Computed values

Cu2O(100) with 5.6 bridging OH per nm² (a model of copper's native oxide), reaction Hf(OiPr)4 → Hf(OiPr)3* + OiPr* (with further changes of bonds; Hf(OiPr)4 = tetraisopropoxohafnium), 1.43 nm² cell; r2SCAN+rVV10 (remark: crowded by its periodic images); dTS(Hf–O) of the bond formed in the reaction 2.04 Å; dTS(O–Cu) of the bond formed in the reaction 1.84 Å; dTS(Hf–O) of the bond cleaved in the reaction 3.10 Å; TS imaginary frequency (lower bound) 34 cm-1
hydroxylated monoclinic HfO2(-111), with 2.3 terminal OH and 2.3 bridging OH per nm², reaction Hf(NMe2)4 → Hf(NMe2)3* + NMe2* (with further changes of bonds; Hf(NMe2)4 = tetrakis(dimethylamido)hafnium), 1.31 nm² cell; r2SCAN+rVV10; dTS(Hf–O) of the bond formed in the reaction 2.10 Å; dTS(N–Hf) of the bond formed in the reaction 2.22 Å; dTS(Hf–N) of the bond cleaved in the reaction 3.09 Å; TS imaginary frequency (lower bound) 57 cm-1
(101)-oriented α-cristobalite SiO₂ capped with 4.9 Cl atoms per nm² of surface, reaction HfCl4 → HfCl3* + Cl* (opening one of the surface's Si-O bonds), 1.63 nm² surface unit cell; r2SCAN+rVV10; dTS(Hf–O) of the bond formed in the reaction 2.14 Å; dTS(Cl–Si) of the bond formed in the reaction 2.21 Å; dTS(Hf–Cl) of the bond cleaved in the reaction 2.71 Å; dTS(O–Si) of the bond cleaved in the reaction 2.31 Å; TS imaginary frequency (lower bound) 121 cm-1; zero-point energy difference between the transition state and the separated reactants 0.00 eV
amorphous Al₂O₃ surface with an OH density of 7.2 nm⁻², reaction Hf(NEtMe)4 → Hf(NEtMe)3* + NEtMe* (Hf(NEtMe)4 = tetrakis(ethylmethylamido)hafnium), 2.22 nm² surface unit cell; r2SCAN+rVV10 (remark: one patch of a glass that a learned potential made; the slab has a lower form); dTS(Hf–O) of the bond formed in the reaction 2.17 Å; dTS(N–Al) of the bond formed in the reaction 1.83 Å; dTS(Hf–N) of the bond cleaved in the reaction 3.16 Å; TS imaginary frequency (lower bound) 70 cm-1
amorphous Ta₂O₅ surface with an OH density of 4.7 nm⁻², reaction HfI4 → HfI3* + I*, 1.27 nm² surface unit cell; r2SCAN+rVV10 (remark: one patch of a glass that a learned potential made; the saddle covers only part of the step; the slab has a lower form); dTS(Hf–O) of the bond formed in the reaction 2.91 Å; dTS(I–Ta) of the bond formed in the reaction 3.97 Å; dTS(Hf–I) of the bond cleaved in the reaction 3.00 Å; TS imaginary frequency (lower bound) 15 cm-1
amorphous TiO₂ surface with an OH density of 4.1 nm⁻², reaction Hf(OtBu)4 → Hf(OtBu)3* + OtBu* (Hf(OtBu)4 = tetrakis(tert-butoxo)hafnium), 1.46 nm² surface unit cell; r2SCAN+rVV10 (remark: crowded by its periodic images; one patch of a glass that a learned potential made); dTS(Hf–O) of the bond formed in the reaction 2.05 Å; dTS(O–Ti) of the bond formed in the reaction 1.80 Å; dTS(Hf–O) of the bond cleaved in the reaction 3.20 Å; TS imaginary frequency (lower bound) 60 cm-1
bare (110) face of molybdenum, reaction Hf(OtBu)4 → Hf(OtBu)3* + OtBu* (Hf(OtBu)4 = tetrakis(tert-butoxo)hafnium), 1.54 nm² surface unit cell; r2SCAN+rVV10; dTS(Hf–O) of the bond cleaved in the reaction 3.28 Å; TS imaginary frequency (lower bound) 104 cm-1; zero-point energy difference between the transition state and the separated reactants -0.09 eV